Calculated properties

## c-boron nitride, S_N–S_N center, in its lowest form at each charge
HSE results
remark: the pair may not be bound; not checked against measurements
lowest principal value of the elastic dipole tensor for q = +2, EF = E_VBM (positive = expansive): 45.4 eV
intermediate principal value of the force dipole tensor (elastic dipole, positive for dilation of the crystal) in the +2 charge state, EF at the valence band top: 47.5 eV
P_max(q = +2, EF = E_VBM), largest eigenvalue of the elastic dipole tensor (positive = expansion): 48.4 eV

## P in place of Ru at the RuAl(110) / TiN(111) (Ti-terminated) coincidence interface, substituting on the most open Ru site, one solute atom per 1.64 nm², matched at 13:21 surface cells, rotated by 11.3°, TiN strained by 1.7% and -1.2%
r²SCAN results
remark: not checked against measurements; an idealized interface, with no sites tried inside the TiN; a lower, rearranged form isn't counted
energy change on moving the solute from a substitutional site in bulk RuAl to the segregation site: -0.55 eV

## β-Si3N4(0001) with 6.0 NH2 and 6.0 NH per nm², N atom (in a molecule with no bond to the surface; bonded to 2 N; accepting an H bond from N) of intact adsorbed benzotriazole, coverage 0.67 per nm²
PBEsol ΔSCF on r2SCAN+rVV10 geometries results
remark: its lab check passed, but had no case like this
N 1s BE (vs. E_vac of the adsorbate-free surface, one-point calibration to experiment): 404.52 eV
XPS chemical shift of N 1s from the substrate component: 3.97 eV

## amorphous In-Ga-Zn-O (In:Ga:Zn = 1:3:2), O atom (neighbours Ga at 1.85 Å (which has 4 O), Ga at 1.88 Å (4 O), Zn at 1.96 Å (4 O); 3.54 Å from the defect) at an O vacancy (charge 0; the missing O was bonded to 1 Ga and 3 Zn; nearest metals Zn at 1.2 Å, Ga at 1.4 Å, Zn at 3.0 Å, Zn at 3.2 Å and Ga at 3.2 Å), 1 eV broadening, energy scale calibrated to ZnO's measured peak
r2SCAN with half a core hole results
remark: such values missed their lab check; a learned potential made the glass; includes a lasting rearrangement of the glass
O K-edge onset energy (σ = 0.25 Mb): 532.98 eV
O K-edge XAS intensity-weighted average energy (IWAE, 528–548 eV): 539.08 eV
E_peak (O K-edge XAS, peak 1 of 4): 536.1 eV
O K-edge absorption peak energy (2nd of 4 peaks): 538.8 eV
O K-edge photoabsorption peak location (no. 3 of 4): 542.6 eV
energy position of peak 4 of 4 in the O K-edge X-ray absorption near-edge structure: 544.6 eV

## magnesium aluminate spinel, Sb_Mg defect
DD-RSH-CAM results
most positive stable charge: 3 e
minimum stable charge q_min: -1 e

## clean (111) surface of nickel, surface Ni atom (bonded to H and 9 Ni, and to N of the adsorbate; 0.2 Å above the adsorbate-free surface's top heavy atom) beside the adsorbed product of the step N2H4 → NHNH2* + H* (N2H4 dissociates at a bond to H), coverage 1.20 per nm²
r2SCAN on r2SCAN+rVV10 geometries results
remark: the product may have lower forms
Bader effective charge of nickel in the ground state: 0.23 e
Ni Bader charge (core-hole state, incl. hole charge): 0.34 e
spin magnetic moment localised on the nickel site in the ground state (GS): 0.66 Bohr magnetons
local spin moment of Ni in the presence of the core hole: -0.01 Bohr magnetons

## Al(NH2)2(NH3)-NHAl(NH2)2(NH3) + H2O2(aq) Al-N bond-cleavage step without O-O scission, on a cluster model of AlN, 3 further explicit waters, etchant at 1 mol/L, an alternative to the lowest path found, a path on which the metal first binds the new group
r2SCAN-D4/SMD//B3LYP-D4 results
remark: this method missed its lab check; the metal has fewer neighbors than in many solids, so may react far more easily than its film; the metal may hold too few waters; ωB97M-V's barriers on metals are below measured ones; forms with a further bridge, which can be much lower, were left out
maximum Gibbs energy rise from the reactants or any minimum to a later transition state at 25 °C: 57.7 kJ mol⁻¹

## Ga2O3 in the amorphous phase, O atom (neighbours Ga at 1.83 Å (which has 4 O), Ga at 1.94 Å (5 O), Ga at 2.09 Å (5 O); 1.63 Å from the defect) at an O vacancy (charge +2; the missing O was bonded to 3 Ga; nearest metals Ga at 1.9 Å, Ga at 1.9 Å, Ga at 2.0 Å, Ga at 3.1 Å and Ga at 3.2 Å)
r²SCAN results
remark: such values missed their lab check; a learned potential made the glass
¹⁷O C_Q: 4.85 MHz
quadrupolar asymmetry parameter ηQ: 0.19

## bare (100) surface of TiN, ordered monolayer of the carboxylic acid C12H25NO2 (R-COOH → RCOO* + ½ H2, R = 11-aminoundecyl), 4.48 molecules per nm², 2 per cell
optB88-vdW on rev-vdW-DF2 geometries results
remark: this kind of calculation missed its lab check; such changes were mostly too negative; noisy by about 0.05 eV
coating-induced work function change: -0.69 eV

## gaseous GaCl2(NiPr2)⁺, doublet, cation of: dichloro(diisopropylamido)gallium
ωB97X-D3(BJ) results
remark: the ion is at best metastable
Ga partial atomic charge (Hirshfeld): 0.56 e
per-atom Cl Hirshfeld charge: -0.11 e
stockholder charge on the diisopropylamide ligand: 0.66 e
integrated spin density on the Ga atom (Hirshfeld partitioning): 0.03
Hirshfeld ρs per Cl atom: 0.01
Hirshfeld spin density on the diisopropylamido (NiPr2) ligand: 0.96

## zinc-blende ZnSe (F-43m), Sb on Zn's site, charge +1, no free-carrier scattering, 1e20 defects/cm³
PBEsol (partly with r2SCAN force constants) + T-matrix and Boltzmann transport results
remark: the same calculation in r2SCAN missed its lab check on dopants that give free carriers; the defect's scattering is probably a little low; from a small supercell, whose images affect the defect strongly
mean phonon-defect scattering rate τ⁻¹ at 0.5 THz from the force-constant perturbation VK alone: 0.73 ns⁻¹
mean phonon-defect scattering rate τ⁻¹ at 1 THz from the force-constant perturbation VK alone: 62 ns⁻¹
mean phonon-defect scattering rate τ⁻¹ at 1.5 THz from the force-constant perturbation VK alone: 83 ns⁻¹
mean phonon-defect scattering rate τ⁻¹ at 2 THz from the force-constant perturbation VK alone: 49 ns⁻¹
mean phonon-defect scattering rate τ⁻¹ at 3 THz from the force-constant perturbation VK alone: 15 ns⁻¹

## aqueous cleavage of the Ge-Ge bond of GeH3-GeH3 (a cluster model of germanium) by F⁻ with NH4⁺, 3 further explicit waters, etchant at 1 mol/L, its parts already together, direct path with no adduct
r2SCAN-D4/SMD//B3LYP-D4 results
remark: this method missed its lab check; ωB97M-V's barriers for Ge and SiGe are far above those from measured etch rates
maximum Gibbs energy rise from the reactants or any minimum to a later transition state at 25 °C: 143.6 kJ mol⁻¹
log₁₀(k_TST/s⁻¹) per bond (25 °C, [preassociated etchant] = 1 M): -12.4

## reaction WF6* + H* → WF5* + HF* on the W(110) surface
rev-vdW-DF2 results
remark: this method puts whole depositions too far uphill; an adsorbed state has a lower form, perhaps behind a barrier
energy of reaction with all species adsorbed separately: -0.37 eV

## amorphous In-Ga-Zn oxide (In:Ga:Zn = 10:1:1), O atom (bonded to 3 In; 3.72 Å from the defect) at an O vacancy holding one H (charge -1; as H on metal; the missing O was bonded to 4 In; nearest metals In at 2.0 Å, In at 2.0 Å, In at 2.5 Å, In at 2.5 Å and Zn at 3.4 Å)
HSE06 on r2SCAN geometries results
remark: such values missed their lab check; a learned potential made the glass; it may ionize in a larger cell; metals trap two of the electrons, and in HSE06 such forms are almost never as stable as charge +1
¹⁷O C_Q: 5.08 MHz

## pseudomorphic Al0.25Ga0.75N on GaN(0001), N atom (bonded to 1 Al at 1.90 Å and 3 Ga at 1.95 to 2.00 Å; 3.1 Å from the defect's centre; 1.6 Å into the Al0.25Ga0.75N from the interface at the N face (000-1) of GaN) at an N vacancy (charge 0; spin moment 1 μB; 1.6 Å into the Al0.25Ga0.75N from the interface at the N face (000-1) of GaN) in a stack
r2SCAN ΔSCF on HSE06 geometries results
remark: atoms' shifts narrowly missed their lab check; one small model of the interface; the alloy is an ordered stand-in; the mean of any spin-split line
ΔEB(N 1s) relative to the same atom in the defect-free system: -0.01 eV

## silicon carbide (F-43m, No. 216), Sc_Si at the Si core of the Lomer edge dislocation, Burgers vector 1/2⟨110⟩, line along ⟨110⟩, glide plane (001), core structure: 5/7 ring, one defect per 12.3 Å of line
HSE06 on r2SCAN geometries results
remark: the same calculation in r2SCAN missed its lab check in Si; the crystal between the cell's cores is strongly sheared
Eb to the dislocation (q = -1, Eb > 0 attractive): 2.22 eV
Eb to the dislocation (q = 0, Eb > 0 attractive): 2.08 eV

## a-InGaO (In:Ga = 1:5), Ga atom (neighbours O at 1.87, 1.91, 1.91 and 1.95 Å; H at 1.74 Å; nearest metal Ga at 2.76 Å; 1.74 Å from the defect) at an O vacancy with two H 4.2 and 7.2 Å away (charge +2; as one H on metal and a hydroxyl; the missing O was bonded to 3 Ga; the metals nearest to the vacant site are Ga at 1.9 Å, Ga at 2.2 Å, Ga at 2.3 Å, Ga at 3.0 Å and Ga at 3.0 Å)
r²SCAN results
remark: such values missed their lab check; a learned potential made the glass
⁷¹Ga NMR quadrupolar coupling parameter C_Q: 18.5 MHz
quadrupolar asymmetry parameter ηQ: 0.34

## the 180° domain wall on (110) in polar orthorhombic (Pca21) HfO2, with the tetragonal pattern kept and the polar layers in register
r²SCAN results
remark: not checked against measurements
collective domain-wall motion barrier (one step, O crossing the cation plane): 665.1 mJ/m²
ΔP across the domain wall (oxygen crossing the cation plane): 138.7 μC cm⁻²

## HZO (Pc, No. 7), F_O–Ti_Hf center, polar orthorhombic phase, Hf and Zr in alternate (001) planes, charge -1, spin 1, on the O site with 2 Hf and 1 Zr at a mean 2.11 Å, about C1 symmetry, nucleus: Zr with 7 O at 2.05 to 2.26 Å, 3.89 Å from the atom with the most spin
r2SCAN on HSE06 geometries results
net unpaired spin inside the atomic Voronoi polyhedron: 0.009 electrons

## amorphous SiOₓ with x = 1.75 (modelled as Si40O70), reaction Si-Si + H2 → Si-H + H-Si of one molecule with one Si-Si bond, mean over 2 typical bonds
PBE0-D3(BJ) on r2SCAN+rVV10 geometries results
remark: barely checked against measurements; the glass is a bond-switching model; probably about 0.2 eV too low, to judge by coupled cluster on molecules; many such bonds gave no path
ETS (vs. free gas + empty glass): 2.52 eV
Ea (from the molecule's lowest state next to the bond): 2.64 eV

## Ge(111) surface covered with adsorbed hydrogen, reaction GeCl2(g) + H* → GeHCl2* (insertion in a surface bond) at a surface Ge atom, 1.25 nm² cell
transition-state theory on rev-vdW-DF2//r2SCAN+rVV10 results
remark: not checked against measurements
log rate (base 10, s⁻¹ per free site) with the gas at 1 Torr as the initial state, at 300 °C: -4.5
log rate (base 10, s⁻¹ per free site) with the gas at 1 Torr as the initial state, at 400 °C: -3.6
log rate (base 10, s⁻¹ per free site) with the gas at 1 Torr as the initial state, at 500 °C: -2.9
log10 of the rate coefficient in s⁻¹ for crossing the barrier out of the adsorbed state at 300 °C: 3.0
log10 of the rate coefficient in s⁻¹ for crossing the barrier out of the adsorbed state at 400 °C: 4.3
log10 of the rate coefficient in s⁻¹ for crossing the barrier out of the adsorbed state at 500 °C: 5.4

## a-GaZnO (Ga:Zn = 1:1), O atom (bonded to 1 Ga and 2 Zn; 3.87 Å from the defect) at an O vacancy holding one H (charge -1; as H on metal; the missing O was bonded to 2 Ga and 1 Zn; nearest metals Ga at 1.4 Å, Ga at 2.0 Å, Zn at 2.0 Å, Ga at 3.3 Å and Ga at 3.5 Å)
HSE06 on r2SCAN geometries results
remark: such values missed their lab check; a learned potential made the glass; metals trap two of the electrons; includes a lasting rearrangement of the glass
¹⁷O C_Q: 4.77 MHz

## gaseous AlMe(NMe3), name: methyl(trimethylamine)aluminium
binary-encounter-Bethe (BEB) theory on G0W0 levels//ωB97X-D3(BJ) results
remark: not checked against measurements
Maxwellian EII rate coefficient at kT_e = 2 eV: 2.4e-15 m³/s
Maxwellian EII rate coefficient at kT_e = 3 eV: 1e-14 m³/s
Maxwellian EII rate coefficient at kT_e = 5 eV: 4.2e-14 m³/s
Maxwellian EII rate coefficient at kT_e = 10 eV: 1.7e-13 m³/s

## antipolar orthorhombic (Pbca) HfO2 doped with 6.25 cat.% Sn, clamped to the polar phase's (001) plane at 0% biaxial strain, in its own lowest orientation, one quasi-random Hf30Sn2O64 cell
r²SCAN results
remark: not checked against measurements
total energy relative to the ferroelectric orthorhombic (Pca2_1) film: -11.5 meV per formula unit